Computed values

Sr-Ti-Pd-Al compound SrTiPd2Al [I-4m2] | MACE-MPA-0 (machine-learned potential) | C44 28.79 GPa | Poisson's ratio (Voigt–Reuss–Hill average) 0.332
LaSF [Pnma] | DD-r2SCANH | calculated minimum vertical band gap 4.880 eV; vs experiment: LaSF (tetragonal, PbFCl type, P4/nmm): optical gap = 3.0 eV (diffuse reflectance)
zirconium tantalum tin selenide (ZrTaSnSe6) [P3m1] | HSE03 | calculated bandgap energy 0.00 eV
aluminum telluride (AlTe) [R3m], at p = 8 GPa | r2SCANh | calculated bandgap energy 0.81 eV
Ag-Al compound AgAl5 [P2/m] | EAM (force field) | volume per atom 16.6 Å3/atom
CN [Pnnm], +1% biaxial strain in the (010) plane, other dimensions held | HSE06 | calculated bandgap energy 5.18 eV
sodium bismuth hafnium oxide (NaBiHf2O6) [Imm2], under uniaxial strain of +2% in the [001] direction | HSE06 (remark: without LO-TO splitting) | highest phonon wavenumber at q = 0 (without LO–TO splitting) 803 1/cm
ordered Zr0.5Ti0.5VSi [P4mm] | PET-MAD-S 1.6 (machine-learned potential) (remark: without LO-TO splitting) | highest phonon wavenumber at q = 0 (without LO–TO splitting) 404 1/cm